Computed values

CuScSe₃Sr [Pnma] / r²SCAN shifted to the HSE06 gap / long-wavelength refractive index: 2.64 / optical dielectric constant: 6.99 / refractive index at 589 nm: 2.97 / optical anisotropy Δn in the long-wavelength limit: 0.177 / birefringence Δn at 589 nm: 0.397 / direct optical absorption onset E_onset at 1 μm⁻¹: 2.12 eV
Li₂ZrF₆ (lithium hexafluorozirconate) [C2/c] / r²SCAN shifted to the HSE06 gap / long-wavelength refractive index: 1.54 / optical dielectric constant: 2.36 / refractive index at 589 nm: 1.55 / optical anisotropy Δn in the long-wavelength limit: 0.044 / birefringence Δn at 589 nm: 0.046 / Abbe no.: 82
Cl₂F₆O₂Sb [P1̄] / r²SCAN+rVV10 shifted to the HSE06 gap / long-wavelength refractive index: 1.72 / optical dielectric constant: 2.96 / refractive index at 589 nm: 1.87 / optical anisotropy Δn in the long-wavelength limit: 0.458 / birefringence Δn at 589 nm: 0.716 / direct optical absorption onset E_onset at 1 μm⁻¹: 2.15 eV
Fe₂O₇V₂ [C2/m] / r²SCAN+U shifted to the HSE06 gap / long-wavelength refractive index: 2.39 / optical dielectric constant: 5.70 / refractive index at 589 nm: 2.44 / optical anisotropy Δn in the long-wavelength limit: 0.153 / birefringence Δn at 589 nm: 0.212 / direct optical absorption onset E_onset at 1 μm⁻¹: 1.49 eV
In2UCl4F2 [C2/m] / r²SCAN+rVV10 shifted to the HSE06 gap / long-wavelength refractive index: 1.90 / optical dielectric constant: 3.62 / refractive index at 589 nm: 1.95 / optical anisotropy Δn in the long-wavelength limit: 0.124 / birefringence Δn at 589 nm: 0.137 / Abbe no.: 29
GdI₆Ir [C2] / r²SCAN+rVV10 shifted to the HSE06 gap / long-wavelength refractive index: 2.34 / optical dielectric constant: 5.49 / refractive index at 589 nm: 2.53 / optical anisotropy Δn in the long-wavelength limit: 0.073 / birefringence Δn at 589 nm: 0.109 / direct optical absorption onset E_onset at 1 μm⁻¹: 2.77 eV
K2TeO4 [Fddd] / r²SCAN shifted to the HSE06 gap / long-wavelength refractive index: 1.61 / optical dielectric constant: 2.59 / refractive index at 589 nm: 1.63 / optical anisotropy Δn in the long-wavelength limit: 0.025 / birefringence Δn at 589 nm: 0.026 / Abbe no.: 37
I₂SnY₂ [P3̄m1] / r²SCAN+rVV10 shifted to the HSE06 gap / long-wavelength refractive index: 3.52 / optical dielectric constant: 12.4 / refractive index at 589 nm: 2.26 / optical anisotropy Δn in the long-wavelength limit: 0.934 / birefringence Δn at 589 nm: 1.825 / direct optical absorption onset E_onset at 1 μm⁻¹: 0.83 eV